DFT results

revPBE predicts that the (100) facet of Ni1 Pd1 Si2 [Pmn2$_1$, orthorhombic] (6.8 Å thin film) has a calculated band gap of 0.0 eV.
PW91+SOC gives bcc antimony a N(E) within ~0.4 eV of E$_F$ of 0.657 states/eV per atom.
PBE gives the (110) facet of Fe1 Pd1 V2 [P4/mmm, tetragonal] (3.8 Å thin film) (remark: doubtful) a work function φ of 4.5 eV.
PBEsol gives the (100) facet of Ge2 Hf3 [P4/mbm, tetragonal] (7.1 Å thin film) a N(E) within ~0.2 eV of E$_F$ of 1.111 states/eV per atom.
PBEsol gives S-site Cl (ClS) (5-fold site) in Li1 S4 Sc1 Ta1 [P2/m, monoclinic] (12.5% Cl substitution) an average distance from the impurity site to the 5 nearest atoms of 2.900 Å and a lattice volume change on a per-atom basis of 9.434 %.
optB86b-vdW predicts that the (11-20) facet of silver tantalate [R-3c, rhombohedral] (11.0 Å thin film) (remark: doubtful: it includes the strain energy of another functional's geometry) has a specific surface energy of 1.1 J m-2.
PBE gives the (11-20) facet of Mo1 Ru1 [P-6m2, hexagonal] (6.9 Å thin film) a work function φ of 4.1 eV.
RPBE gives the (010) facet of Bi1 Ge2 Sb1 Te5 [Cm, monoclinic] (12.3 Å thin film) an electron affinity (EA) of 3.9 eV.